Simulation summary

At the GGA-PBEsol level, the (010) surface plane of copper diselenide (Pnnm) (18.7 Å film) shows a work function of 5.1 eV.